Simulation summary

Formula, System, Functional, Remark, Result
elementary step NH2NH* + * → NH2N* + H* on Mo(321), -, harmonic transition-state theory on rev-vdW-DF2, this method missed its lab check on barriers, log10(k_f/s⁻¹) at 200 °C 6.1; log10(k_f/s⁻¹) at 300 °C 7.4; log10(k_f/s⁻¹) at 400 °C 8.3; log10 of the reverse reaction rate per site in s⁻¹ at unit coverages and 300 °C 0.3
the reaction CCCC* → 2 C2* on Ru(0001), -, harmonic transition-state theory on rev-vdW-DF2, "this method missed its lab check on barriers; the barrier may be too low, as DFT didn't follow the whole path", log10(k_f/s⁻¹) at 200 °C -0.2; log10(k_f/s⁻¹) at 300 °C 2.0; log10(k_f/s⁻¹) at 400 °C 3.6; log10 of the reverse reaction rate per site in s⁻¹ at unit coverages and 300 °C 0.4
reaction H2* → 2 H* on Al-terminated θ-CuAl2(001) precovered with 2.7 (Cp) per nm², supercell area of 1.83 nm², harmonic transition-state theory on optB88-vdW//rev-vdW-DF2, the same calculation in rev-vdW-DF2 missed its lab check on clean surfaces' barriers, "log10(k_f/s⁻¹) at 200 °C -0.1; log10(k_f/s⁻¹) at 300 °C 1.7; log10(k_f/s⁻¹) at 400 °C 3.0; log10 of the reverse reaction rate per site in s⁻¹ at unit coverages and 300 °C 4.2; log₁₀ of the reaction probability per gas-surface collision at 300 °C, without blocking by the layer -10.3"
cyclo[CH(O)CH2CH2CHCHCH2CH2CH]* → cyclo[CCH2CH2CH(O)CHCH2CH2CH]* + H* on Rh(211), -, harmonic transition-state theory on RPBE//rev-vdW-DF2, -, log10(k_f/s⁻¹) at 200 °C 9.0; log10(k_f/s⁻¹) at 300 °C 9.7; log10(k_f/s⁻¹) at 400 °C 10.2; log10 of the reverse reaction rate per site in s⁻¹ at unit coverages and 300 °C 7.0